Calculated properties

DD-PBE0 on HSE06 geometries predicts that the point defect W$_{\mathrm{Ge}}$ in rutile germanium oxide [P4$_2$/mnm, no. 136] (charge +1, spin 1/2, about D2h symmetry, nucleus: Ge with 6 O at 1.87 to 1.94 Å, 3.47 Å from the atom with the most spin, mean of 4 alike) has a quadrupole coupling eQVzz/h of ⁷³Ge of 18.6 MHz and a net spin on the atom (in its Voronoi cell) of 0.005 electrons.
r²SCAN gives a La$_{\mathrm{Hf}}$-Li$_{\mathrm{i}}$ pair in monoclinic hafnium dioxide [P2$_1$/c, no. 14] (charge 0, atom: Hf with 7 O at 2.00 to 2.40 Å and 1 Li at 2.50 Å, 2.5 Å from the defect) a Bader charge of Hf (ground state) of 2.60 e and a change in the Bader charge of Hf (from the perfect crystal) of -0.05 e.
HSE06 predicts that the point defect Mn$_{\mathrm{Al}}$ in wurtzite aluminium nitride [P6$_3$mc, no. 186] (charge 0, spin 2, about C3v symmetry, nucleus: N with 1 Mn at 1.91 Å and 3 Al at 1.91 Å, 1.91 Å from the atom with the most spin) has a net p spin on the atom (in its PAW sphere) of -0.073 electrons.
r²SCAN gives an O atom (bonded to 4 In; 2.85 Å from the defect) at an O vacancy holding one H (charge +1; as H on metal; the missing O was bonded to 3 In; nearest metals In at 2.1 Å, In at 2.3 Å, In at 2.5 Å, In at 3.1 Å and In at 3.2 Å) in amorphous oxide with a metal composition of In:Ga:Zn = 4:1:1 (remark: not checked against measurements; a learned potential made the glass; without the cell's charged background, about 0.2 eV higher per unit of positive charge; with the core hole its sign may differ) an initial-state O 1s binding-energy shift (relative to its element's mean in the defect-free film) of 0.27 eV and an initial-state O 1s binding-energy shift (relative to the same atom without the defect) of 0.14 eV.
PBEsol ΔSCF on HSE06 geometries gives an O atom (bonded to 2 Si at 1.61 to 1.66 Å with an angle of 140°; 3.7 Å from the defect's centre; at the interface) at a Si dangling bond (backed by three Si, a centre of the Pb family) (charge -1; 1.2 Å into the Si from the interface) in a stack of SiO2 on Si(111) (model 2) (remark: atoms' shifts narrowly missed their lab check; one small model of the interface) a core-level O 1s binding-energy shift (relative to the mean line inside the amorphous SiO2 without the defect) of -1.37 eV, an initial-state part of the O 1s shift (relative to the mean line inside the amorphous SiO2 without the defect) of -0.36 eV and a final-state (screening) part of the O 1s shift (relative to the mean line inside the amorphous SiO2 without the defect) of -1.01 eV.
HSE06 gives the point defect K$_{\mathrm{As}}$ in monoclinic arsenic(III) telluride (on the 4i site with 3 Te neighbours at a mean 2.67 Å) (remark: a lower state may be missing; a further charge may be stable; this method missed its lab check) a highest stable charge of 0.00 e and a lowest stable charge of -2 e.
PBEsol ΔSCF on r2SCAN+rVV10 geometries predicts that a C atom (in C6H18N3Ti; bonded to 3 H and N; C-N 1.46 Å; one of 5 alike) of the adsorbed product of the step Ti(NMe2)4 → Ti(NMe2)3* + NMe2* on clean Ru(0001) surface (coverage 0.99 per nm²) (remark: not checked against measurements; the product may have lower forms) has a core-level C 1s binding-energy shift (relative to C bonded to 3 H and N in gaseous Ti(NMe2)4, a mean over 8 such atoms, after adding the adsorbate-free surface's work function) of -0.32 eV.
TASK predicts that defect complex of N_O and H near the interface of amorphous Al$_2$O$_3$ on amorphous InGaZn$_4$O$_7$ (2.2 Å into the amorphous InGaZn4O7 from interface 1) (remark: one site in one model; the glass itself may hold the carrier; the passivant doesn't stay bonded at the defect; includes a wider rearrangement of the stack; its depth differs with its charge; the same calculation in HSE06 missed its lab check) has a transition level above valence band of amorphous InGaZn4O7 (+5/+1) of 0.11 eV and a transition level above valence band of amorphous InGaZn4O7 (+5/0) of 0.16 eV.